Calculated properties

| Crystal | Space group | Case | Theory | Remark | Result |
|---|---|---|---|---|---|
| 1T-NiTe₂ | - | - | PBEsol + spin-orbit coupling | - | plasma energy ħω_p 5.0 eV; RMS Fermi speed 0.65 ×10⁶ m/s; DOS at EF summed over both spin channels 0.51 per eV per atom; λ 0.41; transport electron-phonon coupling constant 0.42; phonon energy at which the cumulative transport electron-phonon coupling reaches half its total 12 meV |
| monoclinic BaIn₂O₄ | P2₁/c | n-type conduction | r2SCAN + spin-orbit coupling | - | largest ratio of power factor to scattering time at room temperature 2.2 ×10¹⁰ W/(m K² s); largest ratio of power factor to scattering time at 600 K 6.1 ×10¹⁰ W/(m K² s); largest ratio of power factor to scattering time at 900 K 11 ×10¹⁰ W/(m K² s) |
| AgGaO2 | Pna21 | - | r²SCAN | By 300 K the gap moves by over half of itself, which is too much for a theory of second order | dimensionless Fröhlich hole–LO-phonon coupling strength 5.6; Fröhlich α for electrons 0.97 |
| GaBF4 | Pnma | electrons | HSE06 + spin-orbit coupling | - | max. power factor/τ (Seebeck magnitude ≥ 100 μV/K, T = 300 K) 7.7 ×10¹⁰ W/(m K² s) |
| tetragonal Cu₂InGaS₄ | I4̄ | - | r²SCAN | - | averaged Cu self-IFC 59 N/m; averaged In self-IFC 159 N/m; averaged Ga self-IFC 171 N/m; averaged S self-IFC 154 N/m |
| epsilon-InSe | P6̄m2 | temperature: 600 K | r2SCAN+rVV10 | - | percentage ratio of third-order to harmonic forces under classical thermal sampling 26; Γ_4ph as a percentage of Γ_total for heat-carrying phonons 26; coherences' conductivity κC as a percentage of total lattice thermal conductivity 2 |
| tetragonal AgZn₂AlS₄ | I4̄2m | temperature: 300 K | r²SCAN | - | median phonon MFP for thermal transport 100 nm; median vg (heat carriers) 2.2 km/s; κ-weighted median phonon relaxation time 43 ps |
| NaSrAs | P-62m | - | r2SCAN and r2SCAN+rVV10 | signs depend on the cell's orientation | r11^ion -0.87 pm/V |
| K2TiS3 | C2/c | - | r2SCAN+rVV10 and r2SCAN | - | electron Fröhlich coupling constant 2.96; conduction-band polaron binding energy 99 meV; m*_pol (electron) 2.6 m_0; dimensionless Fröhlich hole–phonon coupling constant 2.81; hole polaron binding energy 91 meV; effective mass of the hole polaron 2.1 m_0 |
| Zn2TiO4 | Imma | electrons | r2SCAN + spin-orbit coupling | - | 900 K Seebeck coefficient when doped to 1e+18 carriers per cubic centimeter -688 μV/K; 900 K Seebeck coefficient when doped to 1e+19 carriers per cubic centimeter -490 μV/K; 900 K Seebeck coefficient when doped to 1e+20 carriers per cubic centimeter -298 μV/K; 900 K Seebeck coefficient when doped to 1e+21 carriers per cubic centimeter -134 μV/K |
| monoclinic LaInGeS₄ | P2₁ | - | r2SCAN+rVV10 and r2SCAN | - | 46 component of the elastic stiffness tensor in Voigt notation 0.3 GPa |
| coesite (SiO2) | C2/c | holes | r2SCAN + spin-orbit coupling | - | 300 K Seebeck coefficient when doped to 1e+18 carriers per cubic centimeter 679 μV/K; 300 K Seebeck coefficient when doped to 1e+19 carriers per cubic centimeter 481 μV/K; 300 K Seebeck coefficient when doped to 1e+20 carriers per cubic centimeter 286 μV/K; 300 K Seebeck coefficient when doped to 1e+21 carriers per cubic centimeter 122 μV/K |
| rhombohedral BaPtF | R3̄m | p-type conduction | r2SCAN + spin-orbit coupling | The undoped crystal's own electrons and holes change the coefficient by 10 μV/K or more up to 10¹⁹ per cm³ at 600 K and up to 10²⁰ at 900 K, and the second set's often at heavier doping and lower temperature too. Those values, of which some even have their sign reversed, hang on the gap, and on giving electrons and holes the same relaxation time. r2SCAN usually makes a gap too narrow. HSE06 gives these bands a gap of 0.75 eV | 600 K Seebeck coefficient when doped to 1e+18 carriers per cubic centimeter -211 μV/K; 600 K Seebeck coefficient when doped to 1e+19 carriers per cubic centimeter 447 μV/K; 600 K Seebeck coefficient when doped to 1e+20 carriers per cubic centimeter 402 μV/K; 600 K Seebeck coefficient when doped to 1e+21 carriers per cubic centimeter 202 μV/K |
| orthorhombic Cs₂ThF₆ | Immm | - | r²SCAN | - | root-mean-square displacement of fluorine atoms along a at 298 K 0.144 Å; √⟨u_b²⟩ of F at 298 K 0.140 Å; rms vibrational amplitude of fluorine in the c direction at 298 K 0.158 Å |
| tetragonal KN3 | I4/mcm | holes | HSE06 + spin-orbit coupling | - | 900 K Seebeck coefficient when doped to 1e+18 carriers per cubic centimeter 772 μV/K; 900 K Seebeck coefficient when doped to 1e+19 carriers per cubic centimeter 574 μV/K; 900 K Seebeck coefficient when doped to 1e+20 carriers per cubic centimeter 377 μV/K; 900 K Seebeck coefficient when doped to 1e+21 carriers per cubic centimeter 190 μV/K |
| monoclinic BaAl₂SnS₆ | C2/c | - | r2SCAN+rVV10 | - | rms atomic displacement of barium per Cartesian direction at 0 K 0.041 Å; rms atomic displacement of aluminum per Cartesian direction at 0 K 0.052 Å; rms atomic displacement of tin per Cartesian direction at 0 K 0.041 Å; rms atomic displacement of sulfur per Cartesian direction at 0 K 0.054 Å |